## VFe2Co (space group P4/mmm)
r²SCAN results
vanadium site moment: -1.55 μB
iron site moment: 2.70 μB
cobalt site moment: 1.87 μB